Calculated properties

When the band of the O-H stretch of OH bonded to La (2 modes per cell) at the reacting site before the step La-O-H* + Hf(NMe2)4 → La-O-Hf(NMe2)3* + HNMe2 (earlier: LaCp3 binds at O-H and loses Cp as CpH, then H2O replaces the grafted group's Cp with OH, releasing CpH (twice)) on low-cristobalite SiO2(101) (single-silanol coverage: 4.9 nm⁻²) (in-plane cell area of 1.6 nm²) is calculated with r2SCAN+rVV10 (remark: other bonds also changed, which the equation doesn't show), the mean bond length ⟨r⟩ of the stretching bonds is 0.958 angstrom and the longitudinal Cartesian force constant between the bonded atoms is 51.4 eV/Å².